Computed values

CaVSb3 (Pbcm)
functional: r2SCAN+rVV10
Ca-3d N(E_F) per eV per Ca atom: 0.20
V-3d N(E_F) per eV per V atom: 0.20
Sb-5s N(E_F) per eV per Sb atom: 0.017
Sb-5p N(E_F) per eV per Sb atom: 0.19